Calculated properties

GFN1-xTB (tight binding) predicts that zinc-blende SiGe (F-43m) (-1% biaxial strain in the (001) plane) (remark: doubtful: the gap is so narrow that the bands may be inverted) has a hole eff. mass (directional harmonic avg.) of 0.212 m_0. Experimentally, unstrained C (diamond, Fd-3m) has a hole mass of 1.1 m_e (300 K). DFT (LDA) gives diamond (carbon) (-2% (001) biaxial strain) a hole eff. mass (directional harmonic avg.) of 0.333 m_0, an energy relative to the unstrained structure of 17.77 meV atom⁻¹ and a mean in-plane stress (negative in compression) of -26.01 GPa. PBE+rVV10L predicts that MgO2Zn (P-4m2, tetragonal) (+2% (100) biaxial strain) has a hole eff. mass (directional harmonic avg.) of 0.773 m_0, an energy relative to the unstrained structure of 6.269 meV atom⁻¹ and a mean in-plane stress (negative in compression) of 4.267 GPa. DFT (LDA) gives Na3As-type lithium phosphide a hole eff. mass (directional harmonic avg.) of 0.657 m_0. DFT (LDA) gives InN2Sc (P3m1, trigonal) a hole eff. mass (directional harmonic avg.) of 0.539 m_0. DFT-PBEsol gives C2SiTi (P-4m2, tetragonal) ((110) plane strained biaxially by +2%, remaining dimensions unchanged) a hole eff. mass (directional harmonic avg.) of 1.215 m_0, an energy relative to the unstrained structure of 11.04 meV atom⁻¹ and a mean in-plane stress (negative in compression) of 7.559 GPa. DFT-r2SCAN predicts that AlN2Y (P3m1, trigonal) has a hole eff. mass (directional harmonic avg.) of 2.028 m_0. DFT-PBEsol gives T2-Al2C2Mg (ε_[11-20] = +2%, uniaxial) (remark: doubtful) a hole eff. mass (directional harmonic avg.) of 0.607 m_0. DFT-PBE gives CaF2 (calcium fluoride) (Fm-3m, cubic) a hole eff. mass (directional harmonic avg.) of 2.041 m_0. In experiments on unstrained ZnO (P63mc), the hole mass is 0.59 m_e (overall value). DFT-r2SCAN predicts that zincite (zinc(II) oxide) (+3.6% (0001) biaxial strain) has a hole eff. mass (directional harmonic avg.) of 0.539 m_0. vdW-DF-cx predicts that GaAlP2 (R3m) has a hole eff. mass (directional harmonic avg.) of 0.267 m_0. Measurements on ZnTe (zincblende, F-43m) at ambient pressure find a hole mass of 0.68 m_e (300 K). GLLB-SC gives wurtzite ZnTe (P63mc) (at 4.5 GPa) a hole eff. mass (directional harmonic avg.) of 0.282 m_0. DFT-PBEsol gives AlBP2 (P-4m2, tetragonal) a hole eff. mass (directional harmonic avg.) of 0.313 m_0, a Voigt–Reuss–Hill shear modulus of 74.47 GPa, an isotropic Young's modulus in the Voigt–Reuss–Hill (VRH) scheme of 183.9 GPa, an elastic stiffness coefficient c11 of 223.8 GPa and an elastic stiffness coefficient c12 of 32.45 GPa. PBE+D3(BJ) predicts that rock salt magnesium sulphide (Fm-3m, cubic) ((001) plane strained biaxially by +2%, remaining dimensions unchanged) (remark: doubtful) has a hole eff. mass (directional harmonic avg.) of 0.497 m_0. DFT-PBE gives rutile magnesium fluoride (P4_2/mnm, tetragonal) (at 6 GPa) a hole eff. mass (directional harmonic avg.) of 2.977 m_0. GFN1-xTB (tight binding) gives AsB3N2 (I-4m2, tetragonal) (remark: doubtful) a hole eff. mass (directional harmonic avg.) of 0.367 m_0. DFT-r2SCAN gives fluorite-type strontium chloride a hole eff. mass (directional harmonic avg.) of 1.101 m_0. LAK predicts that CuAu-ordered GaAlN2 (P-4m2) has a hole eff. mass (directional harmonic avg.) of 0.561 m_0. DFT-PBE predicts that AgHF2 (R-3m) (remark: doubtful) has a hole eff. mass (directional harmonic avg.) of 5.117 m_0. DFT-PBEsol predicts that CuS2Sc (P3m1, trigonal) (ε_[0001] = +1.6%, uniaxial) has a hole eff. mass (directional harmonic avg.) of 0.407 m_0, an energy relative to the unstrained structure of 1.712 meV atom⁻¹ and a uniaxial stress σ (positive in tension) of 2.074 GPa. DFT (LDA) predicts that CuAu-ordered InGaP2 (P-4m2) (+2% biaxial strain in the (001) plane) has a hole eff. mass (directional harmonic avg.) of 0.161 m_0, an energy relative to the unstrained structure of 6.223 meV atom⁻¹ and a mean in-plane stress (negative in compression) of 2.174 GPa. DFT-r2SCAN gives β-cristobalite SiO2 (I-42d) (at 8 GPa) (remark: doubtful) a hole eff. mass (directional harmonic avg.) of 4.875 m_0. DFT-PBEsol predicts that AlBaGeH (P3m1, trigonal) ((0001) plane strained biaxially by +2%, remaining dimensions unchanged) (remark: doubtful) has a hole eff. mass (directional harmonic avg.) of 0.541 m_0. revPBE+D3(BJ) predicts that B1 calcium selenide (at 6 GPa) has a hole eff. mass (directional harmonic avg.) of 0.368 m_0.